compound; case; functional; remark; average length of the stretching bonds [angstrom]; k_∥ (Cartesian, interatomic, along the bond) [eV/Å²]; proportion of the band due to the named motion [%]
NH₂/NH-terminated β-Si₃N₄(0001) (6.0 NH₂ nm⁻², 6.0 NH nm⁻²); "band of the antisymmetric N-C stretch of CH3 bonded to N (mixed with the skeletal bend at Si bonded to C and three N; 2 modes per cell) at the reacting site after the step N-H* + SiMe2(NMe2)2 → N-SiMe(NMe2)2* + CH4, 1.5 nm² supercell"; r²SCAN+rVV10; the product may have lower forms; 1.449; 20.9; 52